V₂N (No. 162), Sn on the vanadium site by r²SCAN (remark: not checked against measurements) -> solution energy (against bulk Sn and bulk V) 4.44 eV
non-crystalline Ga-Zn oxide of metal composition Ga:Zn = 1:1, O atom (bonded to 1 Ga and 2 Zn; 4.00 Å from the defect) at interstitial H (charge -1; as a hydroxyl; nearest metals Zn at 2.4 Å, Zn at 2.4 Å, Zn at 2.5 Å, Zn at 2.6 Å and Ga at 2.7 Å) by r²SCAN (remark: not checked against measurements; a learned potential made the glass; metals trap two of the electrons; includes a lasting rearrangement of the glass; without the cell's charged background, about 0.2 eV higher per unit of positive charge; with the core hole its sign may differ) -> initial-state O 1s binding-energy shift (relative to its element's mean in the defect-free film) -0.76 eV, initial-state O 1s binding-energy shift (relative to the same atom without the defect) -0.02 eV
single S atom inserted into amorphous TiSi, mean over cells, no tunneling by r2SCAN + harmonic transition-state theory (remark: not checked against measurements; a site's energy may be too low, if the glass itself settled; a most stable site has a host atom moved to another place, and a lower one may have been missed; one hop may have a higher saddle; an unconverged hop may be higher; for H in metallic glasses such barriers are mostly above the measured ones; a learned potential made the glass; may be off by several orders of magnitude) -> log10 of the diffusivity in m²/s (25 °C) -55.1, log10 of the diffusivity in m²/s (100 °C) -45.4, log10 of the diffusivity in m²/s (400 °C) -28.1
Mg on Ga's site near the interface of pseudomorphic Al0.25Ga0.75N on GaN(0001), 4.0 Å into the Al0.25Ga0.75N from interface 1, the Ga face, (0001), of GaN against Al0.25Ga0.75N by TASK (remark: one site in one model; one charge is only metastable; the same calculation in HSE06 missed its lab check) -> transition level above valence band of GaN (0/-1) -0.25 eV
SiO2 on Si0.5Ge0.5(001) strained to Si, Si atom (bonded to 3 O at 1.63 to 1.66 Å and 1 Si at 2.56 Å; 1.4 Å from the defect's centre; 3.2 Å into the amorphous SiO2 from the interface) at an O vacancy (charge 0; 2.2 Å into the amorphous SiO2 from the interface) in a stack by PBEsol ΔSCF on HSE06 geometries (remark: atoms' shifts narrowly missed their lab check; one small model of the interface; the alloy is an ordered stand-in; the frozen core made Si's shifts 12% too large in test molecules; includes this model's interface dipole) -> core-level Si 2p binding-energy shift (relative to the mean line inside the Si0.5Ge0.5 without the defect) 3.37 eV, initial-state part of the Si 2p shift (relative to the mean line inside the Si0.5Ge0.5 without the defect) 1.80 eV, final-state (screening) part of the Si 2p shift (relative to the mean line inside the Si0.5Ge0.5 without the defect) 1.57 eV
bare Si(100) slab with p(2×2) dimer buckling, N atom (bonded to 2 C and Hf, and to Si of the surface; one of 2 alike) of intact adsorbed Hf(NEtMe)4, coverage 0.42 per nm² by HSE06 ΔSCF on r2SCAN+rVV10 geometries (remark: not checked against measurements) -> core-level N 1s binding-energy shift (relative to N bonded to 2 C and Hf in gaseous Hf(NEtMe)4) 1.44 eV
zinc blende InP, C-O pair (C_P–O_P), charge 0, Cs symmetry, local vibrational mode: the 2nd highest of 6 by r²SCAN (remark: the structure may be metastable in r2SCAN) -> harmonic wavenumber 529 cm-1, harmonic wavenumber (64-site cell, one k-point) 527 cm-1, harmonic wavenumber (¹³C in place of ¹²C at the defect's C) 509 cm-1
non-crystalline In-Zn oxide of metal composition In:Zn = 1:1, O atom (bonded to 2 In and 2 Zn; to 2 In and 1 Zn without the defect; 2.65 Å from the defect) at interstitial H (charge -1; as H on metal; nearest metals In at 1.9 Å, Zn at 2.0 Å, In at 2.2 Å, In at 3.0 Å and In at 3.4 Å) by r²SCAN (remark: such values missed their lab check; a learned potential made the glass; usually not the lowest form at this charge; includes a lasting rearrangement of the glass) -> quadrupole coupling C_Q of ¹⁷O 1.73 MHz, field-gradient asymmetry η 0.22
baddeleyite-type HfO₂, Sc-Si pair (Sc_Hf–Si_Hf), charge -1, atom: Si with 4 O at 1.63 to 1.72 Å, part of the defect by r²SCAN -> Bader charge of Si (ground state) 3.16 e
product complex of the gas-phase protolysis Ti(N(CH3)2)3Cp + N2H4 → Ti(N(CH3)2)2(NH2NH)Cp + HN(CH3)2, singlet by r2SCAN-D4//ωB97X-D3(BJ) (remark: not checked against measurements) -> enthalpy at 298 K relative to the separated reactants -50.4 kJ/mol
non-crystalline In–Ga–Zn oxide with [In]:[Ga]:[Zn] = 3:2:1, O atom (bonded to 4 In at 2.16 to 2.32 Å), defect-free, quenched sample 8 by HSE06 on r2SCAN geometries (remark: such values missed their lab check; a learned potential made the glass; the sign means little, as η is near 1) -> quadrupole coupling C_Q of ¹⁷O 3.18 MHz
tetragonal (P42/nmc) ZrO₂:Ca with Ca at a cation-site fraction of 6.25% and compensating V_O at an O-site fraction of 3.12%, clamped to the polar phase's (001) plane at 0% biaxial strain, in its own lowest orientation, one quasi-random Zr30Ca2O62 cell by r2SCAN+rVV10 (remark: the tetragonal cell is distorted, and is tetragonal only on average) -> effective coordination number of Ca 6.9, mean bond length of Ca 2.377 Å, effective coordination number of Zr 6.7, mean bond length of Zr 2.157 Å, effective coordination number of O 3.5, mean bond length of O 2.166 Å
non-crystalline In–Ga–Zn oxide with [In]:[Ga]:[Zn] = 2:3:1, O atom (bonded to 2 In and 1 Ga; 3.11 Å from the defect) at an O vacancy holding one H (charge -1; as H on metal; the missing O was bonded to 1 In and 2 Ga; nearest metals In at 1.8 Å, Ga at 1.8 Å, Ga at 2.4 Å, Zn at 2.8 Å and In at 2.9 Å) by r²SCAN (remark: not checked against measurements; a learned potential made the glass; metals trap two of the electrons, and in HSE06 such forms are almost never as stable as charge +1; without the cell's charged background, about 0.2 eV higher per unit of positive charge; with the core hole its sign may differ) -> initial-state O 1s binding-energy shift (relative to its element's mean in the defect-free film) -0.45 eV, initial-state O 1s binding-energy shift (relative to the same atom without the defect) -0.06 eV
non-crystalline Ga-Zn oxide of metal composition Ga:Zn = 1:2, Zn atom (bonded to 4 O; 3.47 Å from the defect) at interstitial H (charge +1; as a hydroxyl; nearest metals Ga at 2.4 Å, Zn at 2.4 Å, Zn at 2.5 Å, Zn at 2.9 Å and Zn at 3.0 Å) by r²SCAN (remark: such values missed their lab check; a learned potential made the glass; includes a lasting rearrangement of the glass; the sign means little, as η is near 1) -> quadrupole coupling C_Q of ⁶⁷Zn 21.9 MHz, field-gradient asymmetry η 0.96
CH₂_ad on the molybdenum (110) facet already bearing Cp ligands at a surface density of 2.3 nm⁻², 1.75 nm² cell by r2SCAN+rVV10//rev-vdW-DF2 (remark: the same calculation in rev-vdW-DF2 missed its lab check on clean surfaces; the clean surface's cell may differ in width) -> change in adsorption energy from the clean surface (positive if weaker) 0.01 eV
aluminum-doped Hf₀.₇₅Zr₀.₂₅O₂, antipolar orthorhombic phase (Pbca), 6.25% of cation sites doped, 1.56% of oxygen sites vacant as compensation, stress-free, one quasi-random Hf23Zr7Al2O63 cell by r2SCAN+rVV10 -> effective coordination number of O 3.3, mean bond length of O 2.114 Å
electron-attachment-induced fragmentation of vapor-phase BH₂(NiPr₂) into BH(NiPr₂)⁻ and neutral H by ωB97M-V//ωB97X-D3(BJ) (remark: not checked against measurements) -> thermochemical threshold energy at 0 K 4.52 eV
Ge dangling bond with two Ge and one Si back-bond near the SiO₂/Si₀.₂₅Ge₀.₇₅(001) interface, the Si₀.₂₅Ge₀.₇₅ relaxed, 0.5 Å into the Si0.25Ge0.75 from interface 2, total charge +1, reaction: Ge-H → bare Ge + H in a nearby bond by r²SCAN (remark: one path at one site in one model; the products have a lower arrangement; the same calculation in HSE06 missed its lab check) -> reverse barrier 0.67 eV
reaction Ir(EtCp)(cod)* + O* → Ir(cyclo[CCH2CH2CHCHCH2CH2CH])(EtCp)* + OH* on Ir(211), cod: 1,5-cyclooctadiene by harmonic transition-state theory on RPBE//rev-vdW-DF2 (remark: an adsorbate's ring lies on the surface, and has nearly left its metal; the barrier may be far too high, as the path may not begin at the reactant's lowest pose) -> log10 of the forward rate constant in s⁻¹ (200 °C, per site at unit coverages) 1.7, log10 of the forward rate constant in s⁻¹ (300 °C, per site at unit coverages) 3.6, log10 of the forward rate constant in s⁻¹ (400 °C, per site at unit coverages) 5.0, log10 of the backward rate constant in s⁻¹ (300 °C, per site at unit coverages) -11.1
amorphous In-Ga-Zn oxide (In:Ga:Zn = 1:3:6), Ga atom (with a share of the trapped electrons; neighbours O at 1.88, 1.88 and 1.93 Å; nearest metal Zn at 2.52 Å; 1.69 Å from the defect) at an O vacancy holding one H (charge -1; as H on metal; the missing O was bonded to 1 Ga and 3 Zn; nearest metals Zn at 1.5 Å, Ga at 1.7 Å, Zn at 2.0 Å, Zn at 2.3 Å and Ga at 3.4 Å) by HSE06 ΔSCF on r2SCAN geometries (remark: not checked against measurements; a learned potential made the glass; metals trap two of the electrons, and in HSE06 such forms are almost never as stable as charge +1; without the cell's charged background, about 0.2 eV higher per unit of positive charge) -> core-level Ga 2p binding-energy shift (relative to its element's mean in the defect-free film) -0.67 eV
α-cristobalite SiO₂(101) surface with 4.9 single silanol groups per nm², band of the bend of OH bonded to Si (mixed with the motion of the slab's own bonds; the lower in wavenumber of 2 such; one mode per cell) at the reacting site after the step O-HfBr3* + NH3 → O-HfBr2(NH2)* + HBr (earlier: HfBr4 binds at O-H and loses Br as HBr), 1.6 nm² cell by HSE06-D3(BJ) (remark: such values missed their lab check in r2SCAN+rVV10; the product may have lower forms; less sure, as it couples to atoms that were held) -> harmonic wavenumber 872 cm-1
Si(OH)₃-Si(SiH₃)₂GeH₃ as a SiGe cluster model, Si-Si bond oxidized by CH3CO3H(aq), 3 further explicit waters, etchant at 1 mol/L, multistep oxidation by r2SCAN-D4/SMD//B3LYP-D4 (remark: this method missed its lab check) -> Gibbs energy barrier at 25 °C (largest rise from the reactants or any minimum reached first) 57.3 kJ/mol, log10 of the Eyring rate per bond in s⁻¹ (25 °C, 1 mol/L of etchant) 2.8
oxygen vacancy (V_O) in amorphous indium tin oxide with In:Sn = 1:1, mean over 3 sites with 2 In + 1 Sn around the O site by HSE (remark: a learned potential made the glass; not checked against measurements) -> lowest single-hop barrier (charge +2, the vacancy moves) 0.74 eV
the reaction CH3CH2OH* → CH3CHOH* + H* on Ru(0001) precovered with 1.9 chd per nm², 1.59 nm² cell, chd: 1,3-cyclohexadiene by rev-vdW-DF2 (remark: this method missed its lab check on clean surfaces' barriers; any barrier to entering the layer is left out) -> energy of the transition state relative to the gas-phase reactant 0.05 eV
AlOs (No. 221), vacancy-assisted Be migration, on Al's site, paired with a vacancy of Al by r²SCAN (remark: this method missed its lab check; an upper bound) -> activation energy of diffusion at a fixed vacancy concentration 3.74 eV
gaseous V(NCO)4, name: tetrakis(isocyanato)vanadium by binary-encounter-Bethe (BEB) theory on G0W0 levels//ωB97X-D3(BJ) (remark: not checked against measurements) -> electron-impact ionization rate coefficient (Maxwellian electrons, kT = 2 eV) 2.6e-16 m³/s, electron-impact ionization rate coefficient (Maxwellian electrons, kT = 3 eV) 2.6e-15 m³/s, electron-impact ionization rate coefficient (Maxwellian electrons, kT = 5 eV) 2e-14 m³/s, electron-impact ionization rate coefficient (Maxwellian electrons, kT = 10 eV) 1.2e-13 m³/s
Si adatom on Ni/Si-terminated δ-Ni2Si(001), ideal cut, lowest-energy termination by r2SCAN + transition-state theory with r2SCAN vibrations (remark: this method missed its lab check on pure metals' adatoms; its lowest form is Ni vacancy plus Si adatom plus Ni adatom; this ideal face wouldn't be stable in equilibrium) -> log10 of the defect's own diffusion coefficient in cm²/s at 300 °C (across [010]) -8.8, log10 of the surface mass-transport diffusivity δD in cm³/s at 100 °C (across [010], stoichiometric crystal) -31.3, log10 of the surface mass-transport diffusivity δD in cm³/s at 300 °C (across [010], stoichiometric crystal) -23.7, log10 of the surface mass-transport diffusivity δD in cm³/s at 400 °C (across [010], stoichiometric crystal) -21.5
F-43m AlSb containing 5.4×10²⁰ cm⁻³ of Ge_Al defects (3.12% of Al sites), periodic array of neutral dopants, at the undoped r2SCAN+rVV10 lattice, no spin-orbit coupling by r²SCAN (remark: not checked against measurements; one dopant per cell can't show mixed charge states) -> number of free carriers per dopant in the host's bands 0.00
amorphous In-Zn oxide (In:Zn = 5:1), O atom (bonded to 4 In and 1 Zn; 3.52 Å from the defect) at an O vacancy holding two H (charge 0; as two H on metals; the missing O was bonded to 2 In and 1 Zn; nearest metals Zn at 1.9 Å, In at 2.2 Å, In at 2.4 Å, Zn at 3.2 Å and In at 3.4 Å) by LAK on r2SCAN geometries (remark: such values missed their lab check; a learned potential made the glass; the structure isn't a minimum in HSE06) -> quadrupole coupling C_Q of ¹⁷O -1.74 MHz
hydroxylated m-ZrO₂(001) slab carrying 7.5 bridging OH groups per square nanometre, reaction O-Ti(OiPr)3* + H2O → O-Ti(OH)(OiPr)2* + iPrOH (co-reactant's ligand exchange; following O-H* + Ti(OiPr)4 → O-Ti(OiPr)3* + iPrOH; the grafted Ti is bonded to two O and one OH of the surface), 1.07 nm² cell by rev-vdW-DF2//r2SCAN+rVV10 (remark: r2SCAN+rVV10 missed its lab check on barriers; a lower path may exist; the barrier may be largely the molecule's release from another site) -> activation barrier (from the adsorbed state) 1.43 eV, transition-state energy (relative to the separated reactants) 0.58 eV, reverse barrier (from the adsorbed products) 1.18 eV
Co(CO)₃(NO)* → Co(CO)₃* + NO* on CH₃-precovered (4.4 nm⁻²) Al/Co-terminated CoAl(110), 0.91 nm² cell by RPBE//rev-vdW-DF2 (remark: the barrier may be too high, as the path starts above the reactants' lowest state; the saddle has no imaginary mode on a rigid slab; the layer rearranges into a higher form than its reference, and a lower one may exist) -> energy of the transition state relative to the gas-phase reactant 0.20 eV
SiC (polytype 3C, space group F-43m, dopant Tl, C-site dopant occupancy 6.25%, concentration 3.0×10²¹ cm⁻³), periodic array of neutral dopants, at the undoped r2SCAN lattice, no spin-orbit coupling by TASK on r2SCAN geometries (remark: not checked against measurements; the conduction band edge is ill-defined) -> shift on doping of the lowest level into which the conduction band edge splits (minority spin) -1.015 eV, spectral weight of the lowest level into which the conduction band edge splits (minority spin) 28 %, shift on doping of the second-lowest level into which the conduction band edge splits (minority spin) 0.469 eV, spectral weight of the second-lowest level into which the conduction band edge splits (minority spin) 61 %